Simulation summary

The 24 In atoms in InGaZnO₄ (amorphous, low density, 5.24 g/cm³) (defect-free quenched configuration #6) was studied in r2SCAN (remark: such values missed their lab check, which had only other elements; a learned potential made the glass), where its mean absolute ¹¹⁵In NQCC (C_Q) over all In nuclei equals 218 MHz, its average absolute nuclear quadrupole coupling constant (C_Q) of ¹¹⁵In for the 16 sites with 5-fold oxygen coordination equals 238 MHz and its average absolute nuclear quadrupole coupling constant (C_Q) of ¹¹⁵In for the 8 sites with 6-fold oxygen coordination equals 178 MHz.
Within r2SCAN, the 36 In atoms in amorphous indium gallium zinc oxide with an atomic ratio of In:Ga:Zn = 2:1:1 (defect-free quenched configuration #6) (remark: such values missed their lab check, which had only other elements; a learned potential made the glass) is found to have a mean absolute ¹¹⁵In NQCC (C_Q) over all In nuclei of 207 MHz, an average absolute nuclear quadrupole coupling constant (C_Q) of ¹¹⁵In for the 14 sites with 5-fold oxygen coordination of 215 MHz and an average absolute nuclear quadrupole coupling constant (C_Q) of ¹¹⁵In for the 21 sites with 6-fold oxygen coordination of 205 MHz.
The 36 In atoms in amorphous indium gallium zinc oxide with an atomic ratio of In:Ga:Zn = 3:1:2 (defect-free quenched configuration #5) was studied in HSE06 on r²SCAN geometries (remark: such values missed their lab check, which had only other elements; a learned potential made the glass), where its mean absolute ¹¹⁵In NQCC (C_Q) over all In nuclei equals 207 MHz, its average absolute nuclear quadrupole coupling constant (C_Q) of ¹¹⁵In for the 4 sites with 4-fold oxygen coordination equals 254 MHz, its average absolute nuclear quadrupole coupling constant (C_Q) of ¹¹⁵In for the 20 sites with 5-fold oxygen coordination equals 205 MHz and its average absolute nuclear quadrupole coupling constant (C_Q) of ¹¹⁵In for the 12 sites with 6-fold oxygen coordination equals 195 MHz.